First-principles data

Task: estimate the PBEsol on HSE06 geometries result for the Zr–O complex (Zr_La–O_i) in hexagonal lanthanum sesquioxide (space group P-3m1, #164) (charge 0, spin 1/2, about Cs symmetry, nucleus: La with 7 O at 2.28 to 2.78 Å, 5.51 Å from the atom with the most spin) (remark: this charge is never the stable one; the isotropic part lacks core polarization).
Answer: isotropic ¹³⁹La hyperfine coupling a 7.83 MHz and axial ¹³⁹La hyperfine coupling b (A∥ = a + 2b) 1.22 MHz